Computed values

monoclinic HfO2, substitutional tantalum on the hafnium site complexed with substitutional lutetium on the hafnium site (Ta_Hf–Lu_Hf), charge +1, spin 1/2, about C1 symmetry, nucleus: Hf with 7 O at 2.03 to 2.29 Å, 2.14 Å from the atom with the most spin
functional: PBEsol on HSE06 geometries
remark: the isotropic part lacks core polarization
isotropic hyperfine coupling constant of ¹⁷⁷Hf: -12.4 MHz
¹⁷⁷Hf dipolar HFC A_dip (A∥ = A_iso + 2A_dip): -0.40 MHz